Simulation summary

Compound & System & Theory & Remark & Energy of the substitutional S above the most stable state of S there [eV] & Energy of the pair of substitutional S and a vacancy on Ir sites above the most stable state of S there [eV] & Energy of the S interstitial or interstitialcy above the most stable state of S there [eV] \\
\hline
S diffusion along the coincidence interface of Ir(111) with Si-terminated 3C-SiC(111) & matched at 4:3 surface cells, rotated by 30°, SiC strained by 1.9% and 1.9% & DFT (PBEsol) & the same calculation in r2SCAN missed its lab check; an idealized interface & 0.00 & 0.64 & 1.61 \\